La4GaSbO (Cmcm) by r²SCAN+rVV10 => number of electrons in occupied 4p states per Ga atom 2.2, centroid of the occupied Ga 4p PDOS (E_F = 0) -1.08 eV, number of electrons in occupied 5s states per Sb atom 1.5, centroid of the occupied Sb 5s PDOS (E_F = 0) -9.33 eV, number of electrons in occupied 5p states per Sb atom 3.7, centroid of the occupied Sb 5p PDOS (E_F = 0) -2.58 eV
Mg4Se3S (Pmn21) by r²SCAN+rVV10 => m_e* 0.24 m₀
As3P (Cmcm) by r2SCAN => volume-normalized absorption cross section of a small nanosphere in water (400–700 nm) 6.6 μm²/μm³, volume-normalized absorption cross section of a small nanosphere in water (700–1350 nm) 2.6 μm²/μm³
CuAu3Al2 (Imma) by r2SCAN => atomic volume 15.4 Å³ per atom